{"compound": "an adlayer of NH2 on Ni-terminated δ-Ni2Si(100) (axes b < a < c)", "system": "1.05 nm² cell", "method": "r²SCAN+rVV10//rev-vdW-DF2", "remark": "not checked against measurements; the surface itself rearranges; may be far too high, as forms that rebuild the surface were set aside", "E_f per adsorbate at 13.4 nm⁻² (average, referenced to NH₃(g) and H₂(g)) [eV]": -0.03}
{"compound": "gas-phase EI fragmentation GaH₂Br + e⁻ → [GaH₂]⁺ + Br + 2e⁻", "method": "CCSD(T)//ωB97X-D3(BJ)", "remark": "not checked against measurements", "thermochemical threshold E_th(0 K) [eV]": 10.96}
{"compound": "InGaZnO₄ (amorphous, quench rate = 3 K/ps)", "system": "O atom (of a hydroxyl; neighbours Zn at 1.99 Å (which has 4 O), In at 2.32 Å (6 O); H at 0.962 Å; 0.96 Å from the defect) at interstitial H (charge -1; as a hydroxyl; nearest metals Zn at 2.5 Å, Ga at 2.7 Å, Ga at 2.8 Å, Zn at 2.8 Å and In at 2.9 Å)", "method": "HSE06 on r²SCAN geometries", "remark": "such values missed their lab check; a learned potential made the glass; metals trap two of the electrons, and in HSE06 such forms are almost never as stable as charge +1", "¹⁷O quadrupole coupling constant (C_Q) [MHz]": -7.01, "asymmetry η_Q of the quadrupole coupling tensor": 0.28}
{"compound": "monoclinic ZrO2", "space_group": "P21/c", "system": "H on O's site, on the 4e site with 3 Zr + 1 O neighbours at a mean 2.21 Å", "method": "r²SCAN with HSE06 band edges + a polaron self-interaction correction", "remark": "a charge may not be stable; the host's gap may be too narrow; the carriers probably lie mostly on the host's atoms; this method missed its lab check", "(+/0) CTL above the VBM [eV]": 4.62, "donor ionization energy (+/0) [eV]": 0.59}